Simulation summary

1. tricopper germanide(100) surface (I4/mmm), 14.7 Å film: LDA workfunction 4.94 eV [measured: Cu3Ge (ε1 (orthorhombic), Pmmn): work function = 4.47 eV (film, epitaxial on c-plane sapphire, twinned, average over surface, KPFM)]
2. Pd2Sn (Pnma): PET-OMat-S (machine-learned potential) volume 17.3 A^3/atom
3. ordered Sn₀.₄Ge₀.₆Se₀.₂Te₀.₈ (Imm2): PBEsol volume 27.2 A^3/atom
4. VSn₂PtS₈ (Cm), 2D slab, 1 layer: LDA (remark: doubtful) electron affinity (EA) 5.60 eV
5. CaMg14Zr (P4/mmm), neutral Zr-on-Mg antisite (site 1 of 5), 32-atom cell: HSE06 N(E) within ~0.4 eV of E_F 0.493 states/eV per atom
6. Ba₂SiO₂S₂(010) surface (P2₁/m), 6.1 Å film: HSE06 computed band-gap energy 4.23 eV
7. NbWGeSi₃ (P4mm), neutral vacant Ge site, 24-atom cell, from the pure elements: LDA (remark: doubtful: it includes the strain energy of another functional's geometry) E_f 3.07 eV
8. Fe₂CrCSn (P4/mmm), Mn atom occupying a Cr lattice site, 25% Mn: r2SCAN N(E) within ~0.4 eV of E_F 0.700 states/eV per atom, degree of spin polarisation around E_F -23.33 %, net spin magnetisation per cell 19.83 Bohr magnetons, largest on-site spin moment 2.315 Bohr magnetons
9. Nb2Co (I4/mcm), (101) surface, 5.7 Å film: HISS+SOC (remark: doubtful: it includes the strain energy of another functional's geometry) surface energy σ 2.94 J m⁻²
10. VCo₂Pt (P4/mmm), neutral vacant vanadium site, 32-atom cell: PBEsol+DMFT largest long-lived d-shell local moment in the paramagnetic state 0.435 Bohr magnetons, largest instantaneous d-shell magnetic moment 1.909 Bohr magnetons
11. Cs2IrClBr5 (I4mm), neutral Cl-on-Br antisite (site 2 of 2), 36-atom cell, from the pure elements: LDA (remark: doubtful: it includes the strain energy of another functional's geometry) E_f -0.09 eV
12. kotulskite (palladium monotelluride) (P6₃/mmc), W atom occupying a Pd lattice site, 1 in 16: r2SCAN+SOC (remark: doubtful: it includes the strain energy of another functional's geometry) substitution energy 2.28 eV
13. Ti₃Se₄ (P6₃/m), Ir atom occupying a Ti lattice site, 1 in 12: HSE06 N(E) within ~0.4 eV of E_F 0.430 states/eV per atom
14. ScRuPb₂O₆ (P2₁/c): PBEsol (remark: not the ground state) N(E) within ~0.4 eV of E_F 0.345 states/eV per atom, degree of spin polarisation around E_F 8.71 %, largest on-site spin moment 1.248 Bohr magnetons
15. ScBi₂SbSe₆ (Cm): LDA directionally averaged hole effective mass (harmonic mean) 0.612 m0
16. Cu3Au-type MnPt₃, Al atom occupying a Mn lattice site, 1 in 8: r2SCAN substitution energy -0.75 eV